compound, symmetry, case, method, remark, result
silicon, "Fd-3m, cubic", "interstitial Cu at the perfect screw dislocation, Burgers vector 1/2⟨110⟩, line along ⟨110⟩, core structure: glide set, reconstructed with a double period, one defect per 15.4 Å of line", r²SCAN, not checked against measurements, "transition level above the bulk valence band (+1/0, at the core) 0.42 eV; transition level above the bulk valence band (+1/0, in the bulk) 0.66 eV"
silicon carbide, "P63mc, hexagonal", "substitutional Ti on the Si site at the C core of the basal 90° Shockley partial dislocation, 4H polytype, Burgers vector 1/3⟨1-100⟩, line along ⟨11-20⟩, glide plane (0001), core structure: glide set, with the double-period reconstruction, one defect per 12.3 Å of line", r²SCAN, not checked against measurements, "transition level above the bulk valence band (0/-2, at the core) 1.87 eV"